formula & symmetry & system & functional & remark & result \\
\hline
Ga$_{7}$P$_{4}$Sb$_{3}$ & R3m & - & N12-SX & - & calculated smallest direct gap 0.402 eV \\
In$_{6}$AlP$_{7}$ & R3m & - & PBEsol & doubtful & mean electronic relative permittivity 10.81; mean lattice thermal conductivity at 300 K 30.39 W/(m K); lattice thermal conductivity across the c axis at 300 K 34.02 W/(m K); lattice thermal conductivity along the c axis at 300 K 23.12 W/(m K); mean lattice thermal conductivity at 300 K with a single isotope of each element 30.53 W/(m K); long-wavelength refractive index (mean over directions) 3.287 \\
NaLa2TaO6 & P21/c & +1% uniaxial strain along [100] & r2SCAN & - & calculated smallest direct gap 4.637 eV \\
Pb3SiGe4 & R3m & - & PBEsol & without LO-TO splitting & highest zone-center phonon frequency 403 cm⁻¹ \\
ordered Cu$_{2}$HgSi$_{0.5}$Ge$_{0.5}$S$_{4}$ & Pm & -0.5% strain applied along the [100] axis & HSE06 & - & lowest optical phonon at the zone centre (negative if imaginary) 35.62 cm⁻¹ \\
AgZnVS$_{4}$ & I-4 & - & r2SCAN & - & elastic constant C33 59.41 GPa; elastic constant C44 16.64 GPa; highest zone-centre vibration of the computed cell 460.5 cm⁻¹; Poisson's ratio (Hill average) 0.328; longitudinal speed of sound in a polycrystal 3.763 km/s; transverse speed of sound in a polycrystal 1.905 km/s \\
Sr$_{2}$AgAuCo$_{2}$Si$_{4}$ & C222 & - & rev-vdW-DF2 & - & density of states within about 0.2 eV of the Fermi level 0.667 states/eV per atom; spin polarisation near the Fermi level -26.85 %; largest spin moment on one atom 1.051 μB \\
BaZrP$_{2}$ & R-3m & - & PBEsol & - & volume 23.8 Å³ per atom \\
RbKS$_{5}$ & Cm & at a pressure of 3 GPa & HSE06 & - & calculated smallest direct gap 2.374 eV \\
BaO3 & Aea2 & at 7.5 GPa & PBE0+SOC & - & lowest optical phonon at the zone centre (negative if imaginary) -32.53 cm⁻¹ \\
Ra$_{2}$AsI & R-3m & - & r2SCAN & without LO-TO splitting & highest zone-center phonon frequency 129 cm⁻¹ \\
W$_{2}$TiMoTe$_{8}$ & P-6m2 & +1.5% strain applied along the [11-20] axis & r²SCAN+SOC & - & density of states within about 0.4 eV of the Fermi level 0.217 states/eV per atom \\
SrAl$_{2}$C$_{2}$ & P-3m1 & -0.5% (0001) biaxial strain & PET-OMat-S (machine-learned potential) & - & mean lattice thermal conductivity at 300 K 18.54 W/(m K); lattice thermal conductivity across the c axis at 300 K 22.32 W/(m K); lattice thermal conductivity along the c axis at 300 K 10.97 W/(m K); mean lattice thermal conductivity at 300 K with a single isotope of each element 18.73 W/(m K) \\
antiperovskite Co$_{4}$N & - & +1% strain applied along the [111] axis & r2SCAN & - & volume 10.2 Å³ per atom \\
CaS$_{2}$ & C2/c & - & PBEsol & - & formation energy -1.42 eV per atom \\
PbLaNaSeTe$_{2}$ & Cmcm & - & LAK & doubtful: it includes the strain energy of another functional's geometry & formation energy -1.13 eV per atom \\
In2Al4P5As & P3m1 & - & SevenNet-0 (machine-learned potential) & - & bulk modulus 71 GPa \\
ZrZnIn & P6$_{3}$/mmc & - & PET-OMAD-S (machine-learned potential) & without LO-TO splitting & highest zone-center phonon frequency 203 cm⁻¹ \\
LaTiSi$_{3}$ & P6$_{3}$/mmc & - & PBEsol & without LO-TO splitting & highest zone-center phonon frequency 438 cm⁻¹ \\
Mg2HgZnS4 & I-42m & - & r2SCAN & - & static dielectric constant 9.3 \\
TaRh$_{2}$B$_{4}$ & Immm & - & r2SCAN & without LO-TO splitting & highest zone-center phonon frequency 747 cm⁻¹ \\
GaAlB2N4 & Amm2 & - & HSE06 & - & calculated smallest direct gap 4.481 eV \\
ordered ZnS$_{0.4}$Se$_{0.2}$Te$_{0.4}$ & R3m & - & r2SCAN & - & mean electron effective mass 0.15 electron masses \\
K2PbHfTe4 & P2/m & at 2 GPa & HSE06 & - & lowest optical phonon at the zone centre (negative if imaginary) 38.16 cm⁻¹ \\